Calculated properties

Task: estimate the r2SCAN meta-GGA result for Mg2HfCrC2N2 in P63/mmc.
Answer: bulk modulus 176 GPa

Task: estimate the r2SCAN meta-GGA result for MoMn₂GeC in Cmcm.
Answer: bulk modulus 153 GPa

Q: What does r2SCAN meta-GGA give for Ba₄Mn₆BiSbAs₆ in P4mm?
A: The bulk modulus is 46 GPa.

Q: What does SCAN give for Li₉Be₂As₂O₂Cl₃ in I4/mmm?
A: The bulk modulus is 49 GPa.

Q: What does r2SCAN meta-GGA give for W₃OsC₄ in P-6m2?
A: The bulk modulus is 408 GPa.

Task: estimate the r2SCAN meta-GGA result for AlMoO3 in R-3.
Answer: bulk modulus 229 GPa

Task: estimate the r2SCAN+rVV10 result for HgZnAs₄ in C2.
Answer: bulk modulus 44 GPa

Q: What does r2SCAN meta-GGA give for L12 Fe₃Ge?
A: The bulk modulus is 170 GPa.